DD-PBE0 on HSE06 geometries predicts that a Sn_Ga-Va_Ga pair in GaN (charge 0, spin 1, about Cs symmetry, nucleus: Ga with 4 N at 1.93 to 1.95 Å, 1.93 Å from the atom with the most spin, mean of 2 alike) has a ⁶⁹Ga quadrupolar coupling constant C_Q of 11.0 MHz and a spin density integrated over the atom's Voronoi cell of -0.004 electrons.